{"compound": "TiSn3S8", "space_group": "P2/m", "method": "rev-vdW-DF2", "mean atomic volume [Å^3/atom]": 22.1}
{"compound": "La2NiAl4Ge2", "space_group": "I4/mmm", "method": "r2SCAN+rVV10", "mean atomic volume [Å^3/atom]": 20.0}